We ran HSE12s on MoB (space group I41/amd) and found that its N(E) within ~0.2 eV of EF is 0.276 states/eV per atom.
When an Ag3Te2(001) slab (space group P-421m) (d_slab = 5.1 Å) is calculated with BLYP, the N(E) within ~0.2 eV of EF is 1.055 states/eV per atom.